First-principles data

NaAgMoCl6 (space group P-31c)
functional: r²SCAN+U
energy above hull: 33 meV/atom
density: 3.33 g/cm³

W2Rh3Ir3 (space group Amm2, No. 38)
functional: DFT-r2SCAN
reflectance (450 nm): 63 %
reflectance (550 nm): 62 %
reflectance (633 nm): 59 %
reflectance (650 nm): 59 %

CaSbO2Br (space group P21/m)
functional: DFT-HSE06
theoretical least direct gap: 4.74 eV
theoretical band gap with spin-orbit coupling: 4.16 eV
theoretical least direct gap with spin-orbit coupling: 4.70 eV

La2Pd3PtAs4 (space group P-4m2)
functional: DFT-r2SCAN
resistivity times mean free path along worst axis: 48.4 ×10⁻¹⁶ Ω m²

BaAl2Si2 (space group Cmcm)
functional: DFT-r2SCAN
interband ε2 (0.5 eV): 7.9
interband ε2 (0.75 eV): 5.4
interband ε2 (1 eV): 5.3
interband ε2 (1.25 eV): 6.0
interband ε2 (1.5 eV): 11
interband ε2 (2 eV): 24

C7H7N5S (space group C2/c)
functional: r²SCAN+rVV10
nearest neighbours (H–N): 1.02 Å
nearest neighbours (C–H): 1.08 Å
nearest neighbours (C–N): 1.32 Å
nearest neighbours (C–C): 1.38 Å
nearest neighbours (C–S): 1.67 Å

MgHfZnGa (space group Pmmm)
functional: DFT-r2SCAN
theoretical band gap with spin-orbit coupling: 0.00 eV

Mg2ZnAsN (space group P4/mmm, No. 123)
functional: DFT-HSE06
theoretical band gap: 0.68 eV

SrZnP (space group Pnma)
functional: DFT-r2SCAN
nearest neighbours (Zn–P): 2.40 Å
nearest neighbours (Sr–P): 3.01 Å

Zr4CoAu (space group P4/mmm)
functional: DFT-r2SCAN
resistivity times mean free path along worst axis: 78.8 ×10⁻¹⁶ Ω m²

YRu2Sb2 (space group I4/mmm, No. 139)
functional: DFT-r2SCAN
bulk modulus: 128 GPa

Ti4GaAs (space group P4/mcc, No. 124)
functional: DFT-r2SCAN
quadrupole coupling size (Ga): 23.3 MHz
highest NQR line (Ga): 11.6 MHz
field gradient Vzz (As): 19.0 ×10²¹ V/m²
field gradient's asymmetry (As): 0.00
quadrupole coupling size (As): 143 MHz
highest NQR line (As): 71.4 MHz

Sr3PtO6 (space group R-3, No. 148)
functional: DFT-r2SCAN
field gradient Vzz (Sr): -3.25 ×10²¹ V/m²
field gradient's asymmetry (Sr): 0.98
quadrupole coupling size (Sr): 24.0 MHz
highest NQR line (Sr): 3.67 MHz

Cr2MnSnN (space group P4/mmm, No. 123)
functional: DFT-r2SCAN
formation energy: -0.28 eV/atom

RhPt3B (space group Immm, No. 71)
functional: DFT-r2SCAN
mean Bader basin volume (Rh): 14.2 Å³
mean Bader basin volume (Pt): 16.4 Å³
mean Bader basin volume (B): 5.2 Å³

Ba3RuO6 (space group P2_1/c, No. 14)
functional: DFT-r2SCAN
electrons per atom (filled shells, Ba 5p): 5.8
band centre from the valence band top (filled shells, Ba 5p): -11.36 eV
electrons per atom (filled shells, Ru 4d): 5.4
band centre from the valence band top (filled shells, Ru 4d): -4.64 eV
electrons per atom (filled shells, O 2p): 5.1
band centre from the valence band top (filled shells, O 2p): -2.32 eV